DFT results

| Compound | Space group | Functional | Result |
|---|---|---|---|
| Au3F2S | Immm, no. 71 | DFT (PBEsol) | density of states N(E) averaged over approximately E_F ± 0.4 eV 0.221 states/eV per atom; largest normal-mode wavenumber at the simulation cell's Brillouin-zone center 365.6 cm-1 |
| CoCu10Pt | C2/m, no. 12 | DFT (LDA) | density of states N(E) averaged over approximately E_F ± 0.4 eV 0.596 states/eV per atom; spin polarization ratio near the Fermi energy -45.17 %; largest local magnetic moment (spin contribution) 1.275 μ_B |